[a calculation of effective masses (r2SCAN on HSE06's structure, without spin-orbit coupling)] cubic Mg₂GeO₄ [Fd3̄m, #227]: abs(Ev↑ − Ev↓) = 0.00 eV
[a calculation of effective masses (r2SCAN on HSE06+D3's structure, without spin-orbit coupling)] orthorhombic InGaS₃ [Cmc2₁, #36]: abs(Ev↑ − Ev↓) = 0.00 eV
[a calculation of effective masses (r2SCAN on HSE06's structure, without spin-orbit coupling)] cubic Tl₃PS₄ [I4̄3m, #217]: abs(Ev↑ − Ev↓) = 0.00 eV
[a calculation of effective masses (r2SCAN on HSE06's structure, without spin-orbit coupling)] tetragonal CaLuON [P4/mmm, #123]: abs(Ev↑ − Ev↓) = 0.00 eV, larger of mean me* and mean mh* at the r²SCAN level = 0.36 mₑ
[a calculation of effective masses (r2SCAN on HSE06's structure, without spin-orbit coupling)] chalcopyrite ZnSnAs₂: abs(Ev↑ − Ev↓) = 0.00 eV, larger of mean me* and mean mh* at the r²SCAN level = 0.38 mₑ
[a calculation of effective masses (r2SCAN on HSE06's structure, without spin-orbit coupling)] HfSnO3 [R-3]: abs(Ev↑ − Ev↓) = 0.00 eV
[a calculation of effective masses (r2SCAN on HSE06+D3's structure, without spin-orbit coupling)] monoclinic ordered ZrSe₁.₅S₁.₅ [Pm, #6]: abs(Ev↑ − Ev↓) = 0.00 eV
[a calculation of effective masses (r2SCAN on HSE06's structure, without spin-orbit coupling)] rhombohedral SnGeO₃ [R3̄, #148]: abs(Ev↑ − Ev↓) = 0.00 eV
[a calculation of effective masses (r2SCAN on HSE06's structure, without spin-orbit coupling)] Ba2BiSbO6 [R-3]: abs(Ev↑ − Ev↓) = 0.00 eV